Simulation summary

Crystal & Space group & System & Method & Result \\
\hline
SnZnCa & #186 & point defect Sb_Sn, 1 in 8 & HSE06 & density of states within about 0.4 eV of the Fermi level 0.190 states/eV per atom \\
w-boron nitride & - & point defect F_N, 1 in 36 & r2SCAN & lattice constant a 2.546 Å; lattice constant c 4.262 Å; mean distance from the doped site to its 4 nearest neighbours 1.837 Å; change in volume per atom 1.424 % \\